Computed values

Calculations on the B_C–B_Si center in 4H-SiC [#186] (4H polytype, charge -1, spin 1/2, on the hexagonal site of Si and the quasi-cubic site of C, about Cs symmetry, nucleus: C with 4 Si at 1.88 to 1.91 Å, 3.14 Å from the atom with the most spin, mean of 2 alike) with HSE06 hybrid DFT yield a ¹³C isotropic hyperfine parameter a_iso of 9.77 MHz, a ¹³C anisotropic hyperfine parameter b (A∥ = a + 2b) of 3.68 MHz, a Voronoi spin population of the atom of 0.033 electrons, a PAW-sphere s spin population of the atom of 0.002 electrons and a spin-up minus spin-down p occupation in the atom's PAW sphere of 0.019 electrons.
With DD-PBE0 on HSE06 geometries, we obtain for Cl on C's site in C [Fd-3m] (charge +1, spin 1, about C2v symmetry, nucleus: C with 3 C at 1.48 Å and 1 Cl at 2.03 Å, with the most spin, mean of 2 alike) a ¹³C isotropic hyperfine parameter a_iso of 57.3 MHz, a ¹³C anisotropic hyperfine parameter b (A∥ = a + 2b) of 38.0 MHz and a Voronoi spin population of the atom of 0.600 electrons.
Calculations on the C_Si–H_i center in c-Si (charge 0, spin 1/2, about C3v symmetry, nucleus: C with 1 H at 1.12 Å and 3 Si at 1.97 Å, part of the defect, 3.26 Å from the atom with the most spin) with HSE06 hybrid DFT yield a ¹³C isotropic hyperfine parameter a_iso of 83.4 MHz, a ¹³C anisotropic hyperfine parameter b (A∥ = a + 2b) of 6.68 MHz, a Voronoi spin population of the atom of 0.063 electrons, a PAW-sphere s spin population of the atom of 0.012 electrons and a spin-up minus spin-down p occupation in the atom's PAW sphere of 0.037 electrons.
With r2SCAN on HSE06 geometries, we obtain for the C_i defect in alpha-quartz SiO2 [#154] (charge -1, spin 1/2, about C1 symmetry, nucleus: C with 1 O at 1.33 Å and 2 Si at 1.81 Å, part of the defect and with the most spin) (remark: in a test radical the isotropic part was over 25% off the all-electron value) a ¹³C isotropic hyperfine parameter a_iso of 80.6 MHz and a ¹³C anisotropic hyperfine parameter b (A∥ = a + 2b) of 58.5 MHz.
Calculations on C on N's site next to interstitial O in beta-Si3N4 [P63/m] (charge 0, spin 1/2, on the N site with 3 Si at a mean 1.74 Å, about Cs symmetry, nucleus: C with 1 O at 1.37 Å and 3 Si at 1.85 to 1.89 Å, part of the defect, 1.37 Å from the atom with the most spin) with HSE06 hybrid DFT yield a ¹³C isotropic hyperfine parameter a_iso of -20.8 MHz, a ¹³C anisotropic hyperfine parameter b (A∥ = a + 2b) of 13.2 MHz, a Voronoi spin population of the atom of 0.128 electrons, a PAW-sphere s spin population of the atom of -0.001 electrons and a spin-up minus spin-down p occupation in the atom's PAW sphere of 0.055 electrons.